DFT results

YRh2Si2 (I4/mmm)
functional: r²SCAN
density of states within about 0.2 eV of the Fermi level: 0.412 states/eV per atom
Drude plasma energy (mean over directions): 4.277 eV
Drude plasma energy (in the basal plane): 3.659 eV
Drude plasma energy (along c): 5.301 eV
resistivity times mean free path, ρλ (mean over directions): 15.87 10⁻¹⁶ Ω m²
resistivity times mean free path, ρλ (in the basal plane): 19.84 10⁻¹⁶ Ω m²